{"compound": "LuTaO4", "space_group": "C2/c, no. 15", "system": "cell parameters taken from LaTaO4", "method": "r2SCAN", "mean NN distance [Å]": 1.988, "average Lu-site bond length (8 nearest neighbors) [Å]": 2.476}
{"compound": "YPt4In", "space_group": "F-43m", "method": "LDA", "calculated bandgap energy [eV]": 0.00}
{"compound": "ZrNiGe", "space_group": "P63mc", "method": "PBEsol", "lowest zone-center optical phonon frequency (negative if imaginary) [1/cm]": 138.4}
{"compound": "CaMg2S3", "space_group": "Immm, no. 71", "method": "r2SCAN+D4", "average electronic part of the relative permittivity": 4.859, "zero-frequency electronic refractive index (directional average)": 2.204}
{"compound": "Al4PAsSb2", "space_group": "I-42m, no. 121", "method": "MACE-MPA-0 (machine-learned potential)", "C44 [GPa]": 41.75, "highest Γ-point phonon frequency of the simulation cell [1/cm]": 355.4, "Poisson's ratio from the Hill-averaged bulk and shear moduli": 0.295, "hardness (Vickers, empirical estimate) [GPa]": 4.667, "vL (polycrystal) [km/s]": 5.340, "aggregate shear-wave velocity VS [km/s]": 2.881}
{"compound": "BiInS3", "space_group": "P21/m, no. 11", "method": "PBEsol", "mean atomic volume [Å^3/atom]": 25.0}
{"compound": "wurtzite HgSe", "method": "PBEsol", "remark": "doubtful: two programs disagree under PBEsol", "lattice thermal conductivity (κxx + κyy + κzz)/3 at room temperature [W/mK]": 1.070, "κ_lat ⊥ c at room temperature [W/mK]": 0.993, "direction-averaged lattice contribution to the thermal conductivity at room temperature with every element isotopically pure [W/mK]": 1.072, "expt.": "HgSe (F-43m): thermal conductivity 1 W/(m K) (300 K)"}
{"compound": "HfPtGa", "space_group": "P-6m2, no. 187", "method": "r2SCAN", "remark": "without LO-TO splitting", "ω_max(Γ) [1/cm]": 230}